Computed values

r²SCAN predicts that As on the O site ($\mathrm{As_{O}}$) in monoclinic hafnia (#14) (charge +1, on the O site with 3 Hf at 2.04 to 2.14 Å, atom: As with 2 O at 1.98 to 2.49 Å and 3 Hf at 2.50 to 2.61 Å, part of the defect) has a ground-state partial charge on arsenic from Bader analysis of -0.34 e.
r²SCAN gives an O atom (bonded to 2 In and 2 Zn; 3.70 Å from the defect) at interstitial H (charge +1; as a hydroxyl; nearest metals In at 2.4 Å, Zn at 2.5 Å, In at 2.6 Å, Zn at 2.9 Å and In at 3.2 Å) in amorphous In-Zn-O with In:Zn = 5:1 (remark: not checked against measurements; a learned potential made the glass; without the cell's charged background, about 0.2 eV higher per unit of positive charge; with the core hole its sign may differ) an initial-state O 1s binding energy relative to the average for oxygen in the defect-free film of -0.23 eV and an initial-state ΔBE(O 1s) vs. the same atom without the defect of 0.05 eV.
ωB97X-D3(BJ) gives the gas-phase protolysis Rh(cod)Cp + HCl → Rh(cod)Cl + CpH (cod: 1,5-cyclooctadiene) an entropy change from separated reactants to the transition state on the singlet potential energy surface at 298 K and 1 bar of -148.7 J/(mol K) and a ZPVE term in the enthalpy barrier for the singlet channel with respect to infinitely separated reactants of 4.3 kJ/mol.
r2SCAN with HSE06 band edges predicts that Y on Be's site in wurtzite BeO (P63mc) (remark: the carriers may be the host's own; such peaks were too low in GaN; this method missed its lab check on levels) has a PL peak position for radiative hole capture by the 0 charge state of 6.71 eV.
rev-vdW-DF2 gives dissociation of adsorbed CH$_{2}$CHC into CHCHC* and H* on Si-terminated NiSi$_{2}$(111) (remark: this method missed its lab check) a transition-state energy relative to the adsorbed reactant of 1.43 eV.
LAK on r2SCAN geometries predicts that an O atom (bonded to 1 In and 2 Ga; 3.88 Å from the defect) at interstitial H (charge +1; as a hydroxyl; nearest metals Ga at 2.4 Å, Zn at 2.5 Å, Zn at 2.7 Å, Zn at 2.8 Å and Ga at 2.9 Å) in am-InGaZnO$_{4}$ (remark: such values missed their lab check; a learned potential made the glass; includes a lasting rearrangement of the glass) has a C_Q(¹⁷O) of 5.19 MHz.
r2SCAN+rVV10 gives Sc-doped wurtzite GaN with Sc on 29.2% of cation sites (zero stress, single Ga$_{34}$Sc$_{14}$N$_{48}$ SQS, homogeneous polarization switching via the nonpolar h-BN-like phase) (remark: this method missed its lab check; real films switch at far lower fields) an intrinsic switching field from the maximum slope of the energy path, forward of 23.0 MV/cm and an E$_{c}$,int from the path's maximum slope, backward direction of 22.9 MV/cm.
r2SCAN+rVV10 gives CoCp2 adsorbed on Ru(0001), with a full layer of H in fcc hollows (molecular adsorbate, areal density 0.99 nm⁻²) a q$_{ads}$ (Bader, net) of 0.50 e, a Δφ upon adsorption of -2.49 eV and an adsorbate magnetic moment, Hirshfeld spin analysis, magnitude of 0.40 μ_B.
ωB97M-V//ωB97X-D3(BJ) predicts that the gas-phase dissociative ionization e⁻ + AgCl → Ag⁺ + Cl + 2 e⁻ (remark: not checked against measurements) has a thermochemical threshold E$_{th}$(0 K) of 10.59 eV.
LAK on r2SCAN geometries predicts that an O atom (bonded to 1 Ga and 2 Zn at 1.81 to 1.92 Å) in amorphous Ga-Zn-O with Ga:Zn = 1:2 (sample 2, generated by quenching, no defect introduced) (remark: such values missed their lab check; a learned potential made the glass) has a C_Q(¹⁷O) of 4.80 MHz.
r2SCAN ΔSCF on r2SCAN+rVV10 geometries gives a surface Al atom (bonded to 3 O, and to O of the adsorbate; 0.3 Å above the adsorbate-free surface's top heavy atom) beside intact adsorbed acetic acid on bare α-Al$_{2}$O$_{3}$ (0001) substrate (adsorption density 0.73 nm⁻²) (remark: at best metastable, as a reacted form is lower) an Al 2p3/2 binding energy shift relative to the substrate peak of -0.16 eV, an Al 2p3/2 core-level shift excluding final-state screening, relative to the same line of the substrate of -0.61 eV and a ΔBE_final(Al 2p3/2) vs. substrate peak of 0.45 eV.
detailed balance with unit sticking on optB88-vdW//rev-vdW-DF2 predicts that adsorbed SiBr$_{3}$Cl on Si-terminated Mo$_{3}$Si(110) (remark: the same calculation in rev-vdW-DF2 missed its lab check on binding energies) has a log10 of the rate constant for desorption in s⁻¹ at 200 °C of 10.0, a log10 of the rate constant for desorption in s⁻¹ at 300 °C of 11.1 and a log10 of the rate constant for desorption in s⁻¹ at 400 °C of 11.9.